Simulation summary

the study of a defect in HSE06 (with r2SCAN+rVV10's lattice and size correction) run on ScSbS3 in P21/m, S vacancy finished: defect acceptor ionization energy E_A − E_V calculated with HSE06 = 1.05 eV, HSE06-calculated depth of the deepest anion vacancy defect level, measured from the nearer of the VBM and CBM = 0.37 eV, E_C − E_D (HSE06) = 0.92 eV
the study of a defect in HSE06 (with r2SCAN+rVV10's lattice and size correction) run on Ag₂ZnSnTe₃S in Cm, vacancy on the Ag sublattice (VAg) finished: defect acceptor ionization energy E_A − E_V calculated with HSE06 = 0.07 eV, distance of the deepest charge transition level from the closer band edge, calculated with HSE06 = 0.07 eV
the study of a defect in HSE06 (with r2SCAN's lattice and size correction) run on CuAsSe in Pbcn, Ag on the As site (AgAs) finished: defect acceptor ionization energy E_A − E_V calculated with HSE06 = 0.16 eV, distance of the deepest charge transition level from the closer band edge, calculated with HSE06 = 0.23 eV
the study of a defect in HSE06 (with r2SCAN+rVV10's lattice and size correction) run on B3 MgSe, Al on the Mg site (AlMg) finished: defect acceptor ionization energy E_A − E_V calculated with HSE06 = 3.64 eV
the study of a defect in HSE06 (with r2SCAN's lattice and size correction) run on BaSm₅Al₃Si₉ON₂₀ in P1, O interstitial (Oᵢ) (remark: 4f levels left out) finished: defect acceptor ionization energy E_A − E_V calculated with HSE06 = 1.19 eV, distance of the deepest charge transition level from the closer band edge, calculated with HSE06 = 1.19 eV
the study of a defect in HSE06 (in r2SCAN's lattice) run on La₄Ga₂O₉ cuspidine, Zr on the La site (ZrLa) finished: defect acceptor ionization energy E_A − E_V calculated with HSE06 = 4.54 eV, distance of the deepest charge transition level from the closer band edge, calculated with HSE06 = 0.84 eV, E_C − E_D of the dopant (HSE06) = 0.84 eV
the study of a defect in HSE06 (with r2SCAN's lattice and size correction) run on scheelite-type YVO₄, Cu on the Y site (Cu_Y) finished: defect acceptor ionization energy E_A − E_V calculated with HSE06 = 0.63 eV, distance of the deepest charge transition level from the closer band edge, calculated with HSE06 = 1.32 eV
the study of a defect in HSE06 (with r2SCAN's lattice and size correction) run on HfZrO4 in P-1, Sb on Zr's site finished: defect acceptor ionization energy E_A − E_V calculated with HSE06 = 3.14 eV, distance of the deepest charge transition level from the closer band edge, calculated with HSE06 = 2.29 eV, ionisation energy of the Sb donor (E_CBM − E_D) from HSE06 = 2.29 eV
the study of a defect in HSE06 (with r2SCAN's lattice and size correction) run on TiSnO₄ in Cmmm, Ni on the Ti site (NiTi) finished: defect acceptor ionization energy E_A − E_V calculated with HSE06 = 0.80 eV
the study of a defect in HSE06 (with r2SCAN's lattice and size correction) run on BeCdSi2P4 in I-4, Co on Cd's site finished: defect acceptor ionization energy E_A − E_V calculated with HSE06 = 1.68 eV, distance of the deepest charge transition level from the closer band edge, calculated with HSE06 = 0.37 eV
the study of a defect in HSE06 (with r2SCAN+rVV10's lattice and size correction) run on Ag2MgGeSe4 in I-4, Al on Ge's site finished: defect acceptor ionization energy E_A − E_V calculated with HSE06 = 0.25 eV, distance of the deepest charge transition level from the closer band edge, calculated with HSE06 = 0.25 eV
the study of a defect in HSE06 (with r2SCAN+rVV10's lattice and size correction) run on RbBa₄Sb₃O in I4/mcm, vacancy on the Sb sublattice (VSb) finished: defect acceptor ionization energy E_A − E_V calculated with HSE06 = 1.19 eV, depth of the deepest Sb vacancy level from the nearest band edge (HSE06) = 0.37 eV, E_C − E_D (HSE06) = 0.37 eV
the study of a defect in HSE06 (with r2SCAN's lattice and size correction) run on MgZn₂Se₃ in Cc, Cu on the Zn site (CuZn) finished: defect acceptor ionization energy E_A − E_V calculated with HSE06 = 0.90 eV, distance of the deepest charge transition level from the closer band edge, calculated with HSE06 = 0.90 eV
the study of a defect in HSE06 (with r2SCAN's lattice and size correction) run on NdAsO4 in P21/c, F on O's site (remark: 4f levels left out) finished: defect acceptor ionization energy E_A − E_V calculated with HSE06 = 3.49 eV, distance of the deepest charge transition level from the closer band edge, calculated with HSE06 = 2.81 eV, E_C − E_D of the dopant (HSE06) = 2.81 eV
the study of a defect in HSE06 (in r2SCAN+rVV10's lattice) run on RbTmBr₄ in C2/c, Ba on the Rb site (BaRb) (remark: 4f levels left out) finished: defect acceptor ionization energy E_A − E_V calculated with HSE06 = 4.91 eV, distance of the deepest charge transition level from the closer band edge, calculated with HSE06 = 0.85 eV, E_C − E_D of the dopant (HSE06) = 0.85 eV
a hydrogen-like model (on r2SCAN's band mass) run on Al2BiAs in I-42d, Mg on Al's site (remark: a hydrogen-like estimate) finished: defect acceptor ionization energy E_A − E_V calculated with HSE06 = 0.03 eV, distance of the deepest charge transition level from the closer band edge, calculated with HSE06 = 0.03 eV